First-principles data

[PBEsol+SOC] V4Fe3W (Im-3m) (remark: doubtful: it includes the strain energy of another functional's geometry): mixing enthalpy with respect to Pm-3m VW and Pm-3m VFe = 29.97 meV atom⁻¹